Crystal, Case, Theory, Remark, Result
the reaction CoCp(CO)* → Co(CO)* + (Cp)* on Co/Si-terminated CoSi2(110), -, r2SCAN+rVV10//rev-vdW-DF2, "the same calculation in rev-vdW-DF2 missed its lab check; the path may rise further; only an estimate, as no saddle converged", activation barrier from the adsorbed reactant 1.85 eV
the reaction SiH3CH3* → SiH2CH3* + H* on Si-terminated C54-TiSi2(111) precovered with 3.7 N(CH3)2 per nm², 1.36 nm² cell, r2SCAN+rVV10//rev-vdW-DF2, "the same calculation in rev-vdW-DF2 missed its lab check on clean surfaces' barriers; the barrier may be too high, as the path starts above the reactants' lowest state; the layer rearranges into a higher form than its reference, and a lower one may exist", activation barrier from the adsorbed reactant 0.74 eV; reverse activation barrier from the separately adsorbed products 0.96 eV; energy of the transition state relative to the gas-phase reactant 0.45 eV
SiCl₄(a) → SiCl₃(a) + Cl(a) on Si-terminated t-MoSi₂(112) predosed to a coverage of 6.5 Br atoms/nm², cell cross-section 1.24 nm^2, r2SCAN+rVV10//rev-vdW-DF2, "the same calculation in rev-vdW-DF2 missed its lab check on clean surfaces' barriers; the surface itself rearranges; the layer has a lower arrangement that the search missed; the layer rearranges into a higher form than its reference, and a lower one may exist", activation barrier from the adsorbed reactant 2.03 eV
bond scission in HCOOH* to give HCO* and OH* on Mo(110) with a pre-existing PF₃ adlayer of density 3.6 nm⁻², cell cross-section 1.12 nm^2, optB88-vdW//rev-vdW-DF2, the same calculation in rev-vdW-DF2 missed its lab check on clean surfaces' barriers, "activation barrier from the adsorbed reactant 0.25 eV; reverse activation barrier from the separately adsorbed products 1.79 eV; energy of the transition state less that on the clean surface, both relative to the gas -0.14 eV"
"surface reaction CH₃O* → HCHO* + H* over η2-CuAl(001) (Al/Cu termination, b < c < a setting)", -, rev-vdW-DF2, this method missed its lab check, activation barrier from the adsorbed reactant 1.40 eV
bond scission in adsorbed CH₃CH(CH₃)NCH yielding CH₃C(CH₃)NCH* + H* on the Ni/Si termination of NiSi(010) (Miller indices for b < a < c), -, r2SCAN+rVV10//rev-vdW-DF2, the same calculation in rev-vdW-DF2 missed its lab check, activation barrier from the adsorbed reactant 0.46 eV
reaction Ru(acac)2(CO)₂* → Ru(acac)2(CO)* + CO* on Ru(0001) precovered with 7.5 O per nm², "1.59 nm² cell, acac: acetylacetonate", rev-vdW-DF2, this method missed its lab check on clean surfaces' barriers, "activation barrier from the adsorbed reactant 0.37 eV; energy of the transition state less that on the clean surface, both relative to the gas 1.19 eV"
the reaction Ta(Cp)* → Ta(cyclo[CCHCHCHCH])* + H* on Si-terminated TaSi2(10-12) precovered with 11.8 Si per nm², 1.53 nm² cell, optB88-vdW//rev-vdW-DF2, the same calculation in rev-vdW-DF2 missed its lab check on clean surfaces' barriers, "activation barrier from the adsorbed reactant 2.16 eV; reverse activation barrier from the separately adsorbed products 1.94 eV; energy of the transition state less that on the clean surface, both relative to the gas -0.13 eV"
the reaction CH4* → CH3* + H* on Si-terminated NbSi2(10-12) precovered with 7.8 CH3 per nm², 1.53 nm² cell, r2SCAN+rVV10//rev-vdW-DF2, the same calculation in rev-vdW-DF2 missed its lab check on clean surfaces' barriers; the surface itself rearranges; may include a further rebuilding of the surface, "activation barrier from the adsorbed reactant 1.31 eV; energy of the transition state relative to the gas-phase reactant 1.16 eV; energy of the transition state less that on the clean surface, both relative to the gas 0.31 eV"
elementary step Hf(NH₂)(HI)I₃* → Hf(NH₂)I₃* + HI* on HfN(100) with mixed Hf/N termination, -, rev-vdW-DF2, "this method missed its lab check; freeing the products takes more than this barrier; only an estimate, as no saddle converged; a reactant or product has no intact minimum", activation barrier from the adsorbed reactant 0.14 eV
cyclo[CCH₂CH₂CHCHCH₂CH₂CH]* + * → cyclo[CCCH₂CH₂CHCHCH₂CH₂]* + H* over Ir(100), -, optB88-vdW//rev-vdW-DF2, the same calculation in rev-vdW-DF2 missed its lab check, activation barrier from the adsorbed reactant 0.16 eV
cyclo[C(CH₂)CHCHCHCH]* → cyclo[C(CH₂)CCHCHCH]* + H* on the Al-terminated D0_23-ZrAl₃(110) surface, -, rev-vdW-DF2, this method missed its lab check, activation barrier from the adsorbed reactant 1.28 eV; energy of the transition state relative to the gas-phase reactant -0.70 eV
the reaction Al(C2H5)(EtCp)* → Al(EtCp)* + C2H5* on Al-terminated Ni2Al3(10-11), -, rev-vdW-DF2, "this method missed its lab check; an adsorbate's ring lies on the surface, and has nearly left its metal; the barrier may be too low, as DFT didn't follow the whole path; the barrier may be far too high, as the path may not begin at the reactant's lowest pose", activation barrier from the adsorbed reactant 0.57 eV
HCHO* dissociation to HCO* + H* on the Ti₅Si₃(0001) surface exposing both Si and Ti, -, optB88-vdW//rev-vdW-DF2, the same calculation in rev-vdW-DF2 missed its lab check; the program warned about an electronic state, activation barrier from the adsorbed reactant 0.86 eV; energy of the transition state relative to the gas-phase reactant -2.29 eV
reaction Hf(CH3)2Cp2* → Hf(CH3)2(Cp)* + (Cp)* on Si-terminated HfSi(210) (axes b < c < a), -, rev-vdW-DF2, this method missed its lab check; DFT didn't follow the whole path, activation barrier from the adsorbed reactant 1.18 eV; energy of the transition state relative to the gas-phase reactant -0.10 eV
dissociation of adsorbed HCO into adsorbed CO and adsorbed H on the Si-terminated (021) surface of ZrSi₂ (c < a < b setting), -, rev-vdW-DF2, this method missed its lab check, activation barrier from the adsorbed reactant 0.94 eV